DFT results

r2SCAN+rVV10 predicts that K6SbO5Br [F-43m] has a me* (DOS) of 0.49 m₀, an effective density of states for electrons at room temperature of 8.6e+18 per cm³, an energy difference between the first and second conduction bands of 2.29 eV and a VB1–VB2 splitting of 0.00 eV.
DFT (r2SCAN) predicts that VRh5Ir6 [Immm] has a plasma frequency of 5.08 eV, a Fermi velocity vF (rms) of 3.74 ×10⁵ m/s, a ρ0λ product of 7.88 ×10⁻¹⁶ Ω m², a plasma frequency along the direction where it is lowest of 4.57 eV, a highest plasma frequency ωp in any direction of 5.41 eV and a resistivity–mean free path product along the best axis of 6.97 ×10⁻¹⁶ Ω m².
DFT (r2SCAN) gives Ca5In2 [Ibam] a CIELAB lightness L* of 81, an a* value of -1, a b* value of 0.00 and a CIE 1976 a,b chroma of 1.
DFT (r2SCAN) gives Ca4AlTi3Si4O19F [P-1] an electron mass parallel to the b-axis of 0.79 m₀ and an electron effective mass m* along a direction tilted 6° from the reciprocal axis a* of 8.3 m₀.
DFT (r2SCAN) predicts that Sc8Ge3SbTe4 [R-3m] has an elastic shear modulus of 45.8 GPa, a Young's modulus of 113 GPa, a Poisson ratio (ν) of 0.24, a volumetric mass density of 5.24 g cm⁻³, a bulk modulus −V(∂P/∂V) of 71.2 GPa and a universal anisotropic index of 0.40.
DFT (r2SCAN) predicts that RbGa7 [R-3m] has an EFG Vzz (Rb) of -2.04 ×10²¹ V/m², a (Vxx − Vyy)/Vzz at the Rb site of 0.00, a Rb quadrupolar coupling magnitude of 6.60 MHz and a highest pure quadrupole resonance frequency of rubidium of 3.30 MHz.
DFT (r2SCAN) predicts that Li4Al3Ge3O12I [P-43n] has a CBM effective mass of 0.48 m₀.
DFT (r2SCAN) predicts that In2GaSn3 [C2/m] has a density of states at the Fermi level with spin-orbit coupling of 0.45 per eV per atom.
DFT (r2SCAN) predicts that CsYBeF6 [P21/m] has an average Cs Bader charge of 0.93 e, an average Y Bader charge of 2.43 e, an average Be Bader charge of 1.78 e and an average F Bader charge of -0.86 e.
r2SCAN+rVV10 gives WOI2Br2 [C2/m] an atomic volume of 28.3 Å³ per atom.
DFT (r2SCAN) gives HoRh2B2C [I4/mmm] an interband contribution to ε2 at 3 eV of 15 and an interband contribution to ε2 at 5 eV of 6.8.
DFT (r2SCAN) gives CsNbV2O8 [P21/m] a volumetric mass density of 3.68 g cm⁻³.